P segregant at the Σ11 (113)[1-10] STGB in fcc Ir (solute coverage of one atom per 0.86 nm²) was studied in r2SCAN (remark: this method missed its lab check), where its segregation energy at the preferred site with respect to the substitutional position in bulk Ir (negative = exothermic) equals -0.98 eV.

S segregant at the Ti-terminated Ir(111)/TiN(111) coincidence interface (solute on the most open Ir site, one per 1.02 nm², 16:13 cell match, 13.9° rotation, TiN strain 0.8% and 0.8%) was studied in r2SCAN (remark: not checked against measurements; an idealized interface, with no sites tried inside the TiN), where its solute binding energy relative to a substitutional site in bulk Ir, negative if bound equals -0.72 eV.